Computed values

crystal	symmetry	system	functional	remark	result
Heusler AlHfNi$_{2}$	-	r2SCAN structure	LAK	-	ρ₀λ product (constant mean free path approximation) 9.76 ×10⁻¹⁶ Ω m²
Li2AgSn	Fm-3m	r2SCAN structure	HSE06 hybrid DFT	the lattice has imaginary phonons at 295 K in one or more functionals	ρ₀λ product (constant mean free path approximation) 10.8 ×10⁻¹⁶ Ω m²
Ca3Pb	Pm-3m	r2SCAN structure	r2SCAN meta-GGA	its Fermi surface is small, so slight doping could change this greatly; it has a gap, or nearly one, in some functional, so may be no metal; the lattice has imaginary phonons at 295 K in one or more functionals	ρ₀λ product (constant mean free path approximation) 559 ×10⁻¹⁶ Ω m²
Ni5Al3	Cmmm	r2SCAN structure, axes c < a < b	r2SCAN meta-GGA	-	ρλ along the a axis at constant λ 10.7 ×10⁻¹⁶ Ω m²; b-axis ρ₀λ figure of merit in the constant-mean-free-path approximation 18.4 ×10⁻¹⁶ Ω m²; ρ₀λ product along c (constant mean free path approximation) 11.0 ×10⁻¹⁶ Ω m²; ρλ product (constant mean free path, from the direction-averaged conductivity) 12.6 ×10⁻¹⁶ Ω m²
L12 Rh$_{3}$Ta	-	r2SCAN structure	LAK	-	ρ₀λ product (constant mean free path approximation) 10.2 ×10⁻¹⁶ Ω m²
AgAuZn2	Fm-3m	r2SCAN structure	r2SCAN + spin-orbit coupling	-	ρ₀λ product (constant mean free path approximation) 8.70 ×10⁻¹⁶ Ω m²
Cu$_{2}$La	P6/mmm	-	RPBE	not checked against measurements	ρλ along the a axis at constant λ 10.3 ×10⁻¹⁶ Ω m²; ρ₀λ product along c (constant mean free path approximation) 16.7 ×10⁻¹⁶ Ω m²; orientation-averaged ρ₀λ figure of merit in the constant-mean-free-path approximation 11.8 ×10⁻¹⁶ Ω m²
L21 AlScAu$_{2}$	-	-	TASK	not checked against measurements; the lattice has imaginary phonons at 295 K in one or more functionals	ρ₀λ product (constant mean free path approximation) 10.1 ×10⁻¹⁶ Ω m²
rhombohedral Ni$_{3}$S$_{2}$	-	r2SCAN structure	DFT (PBEsol)	-	ρλ along the a axis at constant λ 19.5 ×10⁻¹⁶ Ω m²; ρ₀λ product along c (constant mean free path approximation) 18.2 ×10⁻¹⁶ Ω m²; ρλ product (constant mean free path, from the direction-averaged conductivity) 19.1 ×10⁻¹⁶ Ω m²
Ni$_{2}$Lu Laves phase	Fd-3m	r2SCAN structure	r2SCAN meta-GGA	-	ρ₀λ product (constant mean free path approximation) 15.4 ×10⁻¹⁶ Ω m²
IrYSi$_{3}$	I4mm	r2SCAN structure	r2SCAN + spin-orbit coupling	-	ρλ along the a axis at constant λ 22.1 ×10⁻¹⁶ Ω m²; ρ₀λ product along c (constant mean free path approximation) 18.7 ×10⁻¹⁶ Ω m²; ρλ product (constant mean free path, from the direction-averaged conductivity) 20.9 ×10⁻¹⁶ Ω m²
InBi	P4/nmm	r2SCAN structure	LAK	without dispersion, so weakly bound layers or chains may lie too far apart	ρλ along the a axis at constant λ 34.8 ×10⁻¹⁶ Ω m²; ρ₀λ product along c (constant mean free path approximation) 49.9 ×10⁻¹⁶ Ω m²; ρλ product (constant mean free path, from the direction-averaged conductivity) 38.7 ×10⁻¹⁶ Ω m²
NiLuBC	P4/nmm	r2SCAN structure	r2SCAN + spin-orbit coupling	-	ρλ along the a axis at constant λ 25.8 ×10⁻¹⁶ Ω m²; ρ₀λ product along c (constant mean free path approximation) 20.0 ×10⁻¹⁶ Ω m²; ρλ product (constant mean free path, from the direction-averaged conductivity) 23.5 ×10⁻¹⁶ Ω m²
Cu$_{5}$Ca	P6/mmm	-	LAK	not checked against measurements	ρλ along the a axis at constant λ 12.1 ×10⁻¹⁶ Ω m²; ρ₀λ product along c (constant mean free path approximation) 6.73 ×10⁻¹⁶ Ω m²; orientation-averaged ρ₀λ figure of merit in the constant-mean-free-path approximation 9.58 ×10⁻¹⁶ Ω m²
Rh$_{3}$YC	Pm-3m	r2SCAN structure	LAK	-	ρ₀λ product (constant mean free path approximation) 68.9 ×10⁻¹⁶ Ω m²
half-Heusler PbAuY	-	r2SCAN structure	DFT (PBEsol)	its Fermi surface is small, so slight doping could change this greatly; it has a gap, or nearly one, in some functional, so may be no metal	ρ₀λ product (constant mean free path approximation) 359 ×10⁻¹⁶ Ω m²
Al$_{3}$Y$_{2}$Si$_{2}$	C2/m	r2SCAN structure, axes b < c < a	LAK	-	ρλ product (constant mean free path, from the direction-averaged conductivity) 19.7 ×10⁻¹⁶ Ω m²
Sn$_{3}$AuNa$_{2}$	P6$_{3}$/mmc	r2SCAN structure	DFT (PBEsol)	-	ρλ along the a axis at constant λ 49.2 ×10⁻¹⁶ Ω m²; ρ₀λ product along c (constant mean free path approximation) 44.6 ×10⁻¹⁶ Ω m²; ρλ product (constant mean free path, from the direction-averaged conductivity) 47.5 ×10⁻¹⁶ Ω m²
Nb3Ni2Si	Fd-3m	r2SCAN structure	r2SCAN meta-GGA	-	ρ₀λ product (constant mean free path approximation) 27.1 ×10⁻¹⁶ Ω m²
Bi$_{2}$AuLa	P4/nmm	r2SCAN structure	r2SCAN meta-GGA	without dispersion, so weakly bound layers or chains may lie too far apart	ρλ along the a axis at constant λ 18.0 ×10⁻¹⁶ Ω m²; ρ₀λ product along c (constant mean free path approximation) 38.8 ×10⁻¹⁶ Ω m²; ρλ product (constant mean free path, from the direction-averaged conductivity) 21.9 ×10⁻¹⁶ Ω m²
NiSi	Pmmn	with the a axis shorter than b	r2SCAN + spin-orbit coupling	not checked against measurements	ρλ along the a axis at constant λ 14.5 ×10⁻¹⁶ Ω m²; b-axis ρ₀λ figure of merit in the constant-mean-free-path approximation 16.1 ×10⁻¹⁶ Ω m²; ρ₀λ product along c (constant mean free path approximation) 11.1 ×10⁻¹⁶ Ω m²; orientation-averaged ρ₀λ figure of merit in the constant-mean-free-path approximation 13.5 ×10⁻¹⁶ Ω m²
KAu4In2	I4/mcm	r2SCAN structure	LAK	-	ρλ along the a axis at constant λ 29.0 ×10⁻¹⁶ Ω m²; ρ₀λ product along c (constant mean free path approximation) 10.4 ×10⁻¹⁶ Ω m²; ρλ product (constant mean free path, from the direction-averaged conductivity) 18.2 ×10⁻¹⁶ Ω m²
WGe$_{2}$	Pnma	r2SCAN structure, axes b < a < c	r2SCAN + spin-orbit coupling	-	ρλ along the a axis at constant λ 107 ×10⁻¹⁶ Ω m²; b-axis ρ₀λ figure of merit in the constant-mean-free-path approximation 67.5 ×10⁻¹⁶ Ω m²; ρ₀λ product along c (constant mean free path approximation) 87.7 ×10⁻¹⁶ Ω m²; ρλ product (constant mean free path, from the direction-averaged conductivity) 84.4 ×10⁻¹⁶ Ω m²
La3RuI3	P21/m	r2SCAN structure, axes b < a < c	r2SCAN + spin-orbit coupling	without dispersion, so weakly bound layers or chains may lie too far apart; its Fermi surface is small, so slight doping could change this greatly; it has a gap, or nearly one, in some functional, so may be no metal	ρλ product (constant mean free path, from the direction-averaged conductivity) 226 ×10⁻¹⁶ Ω m²
Mo$_{5}$SiB$_{2}$	I4/mcm	r2SCAN structure	LAK	-	ρλ along the a axis at constant λ 11.3 ×10⁻¹⁶ Ω m²; ρ₀λ product along c (constant mean free path approximation) 8.55 ×10⁻¹⁶ Ω m²; ρλ product (constant mean free path, from the direction-averaged conductivity) 10.2 ×10⁻¹⁶ Ω m²
bcc V	-	r2SCAN structure	r2SCAN meta-GGA	-	ρ₀λ product (constant mean free path approximation) 3.53 ×10⁻¹⁶ Ω m²
AuYSi	P6$_{3}$/mmc	r2SCAN structure	HSE06 hybrid DFT	-	ρλ along the a axis at constant λ 24.3 ×10⁻¹⁶ Ω m²; ρ₀λ product along c (constant mean free path approximation) 19.1 ×10⁻¹⁶ Ω m²; ρλ product (constant mean free path, from the direction-averaged conductivity) 22.3 ×10⁻¹⁶ Ω m²
Ca5Si3	I4/mcm	r2SCAN structure	DFT (PBEsol)	the structure isn't fully relaxed	ρλ along the a axis at constant λ 91.8 ×10⁻¹⁶ Ω m²; ρ₀λ product along c (constant mean free path approximation) 103 ×10⁻¹⁶ Ω m²; ρλ product (constant mean free path, from the direction-averaged conductivity) 95.2 ×10⁻¹⁶ Ω m²
CoHfAs	Pnma	r2SCAN structure, axes b < a < c	LAK	its Fermi surface is small, so slight doping could change this greatly	ρλ along the a axis at constant λ 268 ×10⁻¹⁶ Ω m²; b-axis ρ₀λ figure of merit in the constant-mean-free-path approximation 126 ×10⁻¹⁶ Ω m²; ρ₀λ product along c (constant mean free path approximation) 208 ×10⁻¹⁶ Ω m²; ρλ product (constant mean free path, from the direction-averaged conductivity) 182 ×10⁻¹⁶ Ω m²
Al$_{2}$BaSi$_{2}$	I4/mmm	r2SCAN structure	r2SCAN meta-GGA	-	ρλ along the a axis at constant λ 37.2 ×10⁻¹⁶ Ω m²; ρ₀λ product along c (constant mean free path approximation) 43.6 ×10⁻¹⁶ Ω m²; ρλ product (constant mean free path, from the direction-averaged conductivity) 39.1 ×10⁻¹⁶ Ω m²
Lu3Cu4Si4	Immm	r2SCAN structure, axes a < b < c	LAK	-	ρλ along the a axis at constant λ 19.9 ×10⁻¹⁶ Ω m²; b-axis ρ₀λ figure of merit in the constant-mean-free-path approximation 29.0 ×10⁻¹⁶ Ω m²; ρ₀λ product along c (constant mean free path approximation) 45.8 ×10⁻¹⁶ Ω m²; ρλ product (constant mean free path, from the direction-averaged conductivity) 28.1 ×10⁻¹⁶ Ω m²
Ni$_{2}$GeP	Pbcm	r2SCAN structure, axes c < b < a	LAK	-	ρλ along the a axis at constant λ 12.7 ×10⁻¹⁶ Ω m²; b-axis ρ₀λ figure of merit in the constant-mean-free-path approximation 9.58 ×10⁻¹⁶ Ω m²; ρ₀λ product along c (constant mean free path approximation) 9.49 ×10⁻¹⁶ Ω m²; ρλ product (constant mean free path, from the direction-averaged conductivity) 10.4 ×10⁻¹⁶ Ω m²